| Compound | Space group | Case | Method | Remark | Result |
|---|---|---|---|---|---|
| pre-reaction complex in the gas-phase reaction of MoCl5 with cyclo[NHSiH2NHSiH2] to give Mo(NHSiH2NHSiH2Cl)Cl4 | - | doublet; second reactant: a molecular model of a silazane ring of two Si; surface modeled: silicon nitride | ωB97M-V//ωB97X-D3(BJ) | not checked against measurements; a structure keeps a stray imaginary mode | enthalpy relative to the separated reactants at 298 K -91.9 kJ/mol |
| a-InGaZnO (In:Ga:Zn = 1:2:1) | - | H atom (of a hydroxyl; nearest O at 0.966 and 2.46 Å; its O has Ga at 1.88 Å (which has 4 O), Ga at 2.04 Å (5 O)) at interstitial H (charge -1; as a hydroxyl; nearest metals Ga at 2.5 Å, Ga at 2.6 Å, Ga at 2.9 Å, Ga at 3.0 Å and Zn at 3.2 Å) | LAK on r²SCAN geometries | such values missed their lab check, which had only other elements; a learned potential made the glass; metals trap two of the electrons, and in HSE06 such forms are almost never as stable as charge +1 | electric quadrupole coupling constant C_Q of the ²H nucleus 0.296 MHz; quadrupolar asymmetry parameter η_Q 0.08 |
| first transition state in the aqueous cleavage of the Ge-Ge bond of Ge(SiH3)2(OH)-GeH3 (a cluster model of SiGe) by water | - | 3 further explicit waters, in pure water, associative path; at this point: Ge-O forms and H transfer | ωB97M-V/SMD//B3LYP-D4 | - | Ge-Ge WBO (bond to leaving group) 0.78; partial charge on the central Ge from IAO population analysis 0.52 e; IAO-derived partial atomic charge on the Ge being displaced 0.06 e; Wiberg bond order of the Ge–O bond being formed 0.52 |
| isolated system of one neutral silicon atom and one neutral argon atom | - | zero of energy at infinitely separated atoms, lowest electronic state obtained | scalar-relativistic PBE0 | not checked against measurements | energy relative to the separated atoms at R = 2.8 Å -0.010 eV |
| gas-phase ion-pair formation e⁻ + HfMe(NMe2) → HfMe⁺ + NMe2⁻ + e⁻ | - | - | PBE0-D3(BJ)//ωB97X-D3(BJ) | not checked against measurements; the spin-orbit correction may lower a closed shell slightly too much | thermochemical onset at 0 K 9.83 eV |
| wurtzite aluminum nitride | - | H-Zn pair (H_i–Zn_Al), ground-state structure at each charge state q | HSE06 | not checked against measurements | relaxation volume in charge state 0 8.3 Å3; biaxial strain coefficient of the formation energy, (001) plane, tensile strain positive, charge state q = 0 -114 meV/%; formation energy change per unit tensile strain under [100] uniaxial stress, defect charge 0 -41 meV/% |
| trigonal lithium niobate | - | Na-on-Li substitution (NaLi) | r²SCAN | - | number of unpaired electrons (q = +4) 0.0; number of unpaired electrons (q = +3) 1; number of unpaired electrons (q = +2) 0.0; number of unpaired electrons (q = 0) 0.0 |
| the reaction 3 IrF6(g) + 19/6 Si3H8(g) → Ir3Si5(s) + 9/2 SiF4(g) + 38/3 H2(g) | - | - | rev-vdW-DF2 | this method missed its lab check, putting depositions too far uphill | reaction energy (electronic) -47.46 eV; reaction free energy at 200 °C with each gas at 1 bar -52.84 eV; reaction free energy at 300 °C with each gas at 1 bar -53.86 eV; reaction free energy at 400 °C with each gas at 1 bar -54.89 eV |
| the fcc Ir(001) / 6.8 C atoms per nm² / fcc Ir(001) junction | - | listed from the bottom up, close-packed rows parallel | r²SCAN | this method missed its lab check; an idealized interface | work of separation at the weakest cut 4.40 J m-2 |
| an isolated pair of neutral Os and Au atoms | - | lowest electronic state found, head-on collision, by centre-of-mass energy | scalar-relativistic r²SCAN | not checked against measurements | minimum approach distance at an energy of 300 eV 1.016 angstrom; minimum approach distance at an energy of 1000 eV 0.780 angstrom; minimum approach distance at an energy of 3000 eV 0.590 angstrom |
| Al7BN8 | Cm | Zn interstitial (Zn_i), alloy with ordered site occupancies | r²SCAN | the spin is unsure; a lower state may be missing | number of unpaired electrons (q = +2) 0.0; number of unpaired electrons (q = 0) 0.0 |
| w-AlN:Lu with Lu at 8.33% of cation sites | - | (0001) film, -2% biaxial strain, one Al44Lu4N48 SQS | r²SCAN | the same calculation in HSE06 missed its lab check | computed E_gap (counting any defect levels) 4.60 eV |
| bcc Mo Σ3 (112)[1-10] symmetric tilt grain boundary containing Mn solute | - | substituted for Mo where the boundary is most open, one solute atom per 0.73 nm² of grain boundary | r²SCAN | this method missed its lab check | E_seg relative to a substitutional site in bulk Mo (negative if bound) -0.02 eV |
| the gas-phase dissociation StBu⁻ → (CH3)2CS + CH3⁻ | - | parent molecule: tert-butanethiyl radical | ωB97M-V//ωB97X-D3(BJ) | not checked against measurements | dissociation energy D_0 3.34 eV |
| CH3CCCCH2 adsorbed on Ru/Si-terminated CsCl-type RuSi(110) | - | - | rev-vdW-DF2 | - | shortest C–Ru bond length between adsorbate and surface 2.10 angstrom; shortest C–Si bond length between adsorbate and surface 1.88 angstrom; max. C-C bond length (adsorbate) 1.51 angstrom |
| bridged organosilica glass (SiCOH) with 25% CH2 and 75% O bridges (simulated as Si32C16O48H32) | - | one Ne atom | transition-state theory on PBE0-D3(BJ) on r²SCAN+rVV10 geometries | not checked against measurements; the glass is a bond-switching model; uncertain by an order of magnitude or more; a real film may be far more permeable | base-10 logarithm of the dilute-gas permeability P in mol/(m s Pa) at 25 °C, median across 5 cells -18.3; base-10 logarithm of the dilute-gas permeability P in mol/(m s Pa) at 200 °C, median across 5 cells -16.4; base-10 logarithm of the dilute-gas permeability P in mol/(m s Pa) at 400 °C, median across 5 cells -15.5 |
| one germanium atom incorporated in delta-phase Ni2Si at the silicon lattice site 3.1 Å below the (100) surface terminated by nickel | - | lattice parameters b < a < c | BEEF-vdW on rescaled rev-vdW-DF2 geometries | the same calculation in rev-vdW-DF2 missed its lab check on pure metals | seg. energy (ref. like site at depth 3.5 Å, negative favors this site) 0.00 eV |
| Cu(111) surface under thermal ALD of Cu with [CuCl]3 and N2H4 supplied in turn | - | doses: 10 Pa for 2 s then 100 Pa for 10 s, with 5 s purges | a mean-field microkinetic model on r²SCAN+rVV10//rev-vdW-DF2 (worse than guessing on published processes) | this model missed its lab check; growth may be false or begin too cold, as the functionals may put it too far downhill | minimum temperature of the ALD window, scanned from 50 to 400 °C 250 °C; maximum ALD window temperature in a 50–400 °C scan 400 °C |
| antipolar orthorhombic (Pbca) ZrO2 with Ti on 6.25% of the cation sites | - | clamped to the polar phase's (111) plane at -2% biaxial strain, in its own lowest orientation, one quasi-random Zr30Ti2O64 cell | HSE06 on r²SCAN+rVV10 geometries | not checked against measurements | energy difference from the polar Pca2_1 film, E − E_film(Pca2_1) -14.3 meV per formula unit |
| clean TiN(100) surface | - | reaction [C4H3S]* + Ru(EtCp)2 → EtCp* + [C4H3S]Ru(EtCp)* (Ru(EtCp)2 = bis(ethylcyclopentadienyl)ruthenium) at a full inhibitor layer of thiophene (bound by thiophene → C4H3S* + ½ H2; 3.9 per nm²), less one molecule per cell,, at a gas pressure of 10 Pa, in a 1.78 nm² simulation cell | transition-state theory on r²SCAN+rVV10 | not checked against measurements; from a constrained structure, not a true saddle; the final products' energy is unknown; with estimated vibrations | log10 of the net turnover frequency in s⁻¹ at 150 °C, neglecting competing reactions -32.5; log10 of the net turnover frequency in s⁻¹ at 250 °C, neglecting competing reactions -26.5; log10 of the net turnover frequency in s⁻¹ at 350 °C, neglecting competing reactions -22.3 |
| gaseous CdCl2 | - | name: cadmium dichloride | ωB97M-V//ωB97X-D3(BJ) | - | cation relaxation energy (E_relaxed − E_neutral geometry) -0.12 eV; anion relaxation energy (E_relaxed − E_neutral geometry) -0.99 eV |
| gas-phase ion-pair formation e⁻ + InH2Me → InHMe⁺ + H⁻ + e⁻ | - | - | r²SCAN-D4//ωB97X-D3(BJ) | not checked against measurements | thermochemical onset at 0 K 8.55 eV |
| gas-phase abstraction from WF6 by SiH3 to form WF5 and SiH3F | - | - | ωB97X-D3(BJ) | - | ΔS_r(T = 298 K, P = 1 bar) 43.7 J/(mol K); zero-point vibrational energy contribution to the heat of reaction 5.7 kJ/mol |
| aqueous equilibrium [Sn(H2O)5]²⁺ + C2H4O7P2⁴⁻ ⇌ [Sn(C2H4O7P2)(H2O)2]²⁻ + 3 H2O | - | ligand, in any protonation state: 1-hydroxyethane-1,1-diphosphonate | r²SCAN-D4/SMD//B3LYP-D4 with 12 explicit outer waters | the same calculation in ωB97M-V/SMD missed its lab check; the method's mean absolute error on like measurements is 1.9 log units | log K for binding at 25 °C 19.7 |